| compound | case | method | remark | ¹⁷O quadrupole coupling C_Q (eQV_zz/h) [MHz] | electric-field-gradient (EFG) asymmetry η |
|---|---|---|---|---|---|
| low-density amorphous structure of InGaZnO4 at 4.75 grams per cubic centimetre | O atom (neighbours Ga at 1.85 Å (which has 5 O), Zn at 1.88 Å (4 O), In at 2.09 Å (5 O); 2.77 Å from the defect) at an O vacancy holding one H (charge -1; as H on metal; the missing O was bonded to 2 In and 1 Ga; nearest metals Ga at 1.9 Å, In at 2.0 Å, In at 2.2 Å, Zn at 3.3 Å and Zn at 3.4 Å) | r2SCAN | such values missed their lab check; a learned potential made the glass; the structure isn't a minimum in HSE06; metals trap two of the electrons, and in HSE06 such forms are almost never as stable as charge +1 | 5.01 | 0.60 |